First-principles data

Within DFT-PBEsol, a neutral Cu-on-Al antisite in Ti2CuAl [P4/mmm] (32-atom cell, from the pure elements) is found to have a formation energy of 0.8 eV.

Within PET-OMat-S (machine-learned potential), a neutral vacancy on the nitrogen sublattice (site 1 of 4) in monoclinic AlB3N4 [Pm, no. 6] (relative to the pure elements, supercell of 32 atoms) (remark: doubtful: it includes the strain energy of another functional's geometry) is found to have a formation energy of 5.5 eV.